First-principles data

compound; symmetry; case; method; result; lab value
B2 LuMg; -; (1 0 0)-oriented surface; DFT-r2SCAN; surface energy 1.11 J/m2; -
ZrGe2O6; P-31m; -; DFT-HSE06; computed E_gap 5.33 eV; -
Mg2RhAl4Ge2; I4/mmm; -; DFT-r2SCAN; V/N 17.7 Å^3/atom; -
In3Se2; R-3m; -; r2SCAN+rVV10; "shear modulus G 21 GPa; E 54 GPa"; -
A15 triniobium tin; Pm-3n; start: r²SCAN; G0W0 from r2SCAN; "τe at 2 eV (G₀W₀) 8.1 fs; hot-electron inelastic mean free path at 2 eV calculated with G0W0 4.4 nm; G0W0 hole lifetime at 2 eV 3.7 fs; hole IMFP at 2 eV (G0W0) 0.9 nm; hot-electron inelastic mean free path at 5 eV calculated with G0W0 0.69 nm"; -
Fe4CoSiB2; I4/mcm; -; DFT-r2SCAN; "ρ 7.12 g/cc; decomposition energy (negative if stable) 83 meV atom⁻¹; cohesive energy Ec 5.27 eV/atom; total density of states (TDOS) at EF 0.72 per eV per atom"; -
lanthanum hafnate pyrochlore; -; -; DFT (LDA); "ρ 8.28 g/cc; decomposition energy (negative if stable) -61 meV atom⁻¹"; density 7.84 g/cm³ (pyrochlore)
RuGa2; Fddd; -; DFT-HSE06; computed direct band gap 1.50 eV; -